amorphous In-Ga-Zn oxide (In:Ga:Zn = 2:1:1), In atom (bonded to 6 O; 3.97 Å from the defect) at interstitial H (charge +1; as a hydroxyl; nearest metals In at 2.6 Å, Ga at 2.6 Å, In at 2.6 Å, Ga at 2.6 Å and In at 2.9 Å)
functional: DFT (r2SCAN)
remark: not checked against measurements; a learned potential made the glass; includes a lasting rearrangement of the glass; without the cell's charged background, about 0.2 eV higher per unit of positive charge; with the core hole its sign may differ
initial-state contribution to the In 1s binding energy shift from the average over In atoms in the defect-free film: 0.28 eV
In 1s BE shift (initial state only, same atom, defective minus pristine): 0.23 eV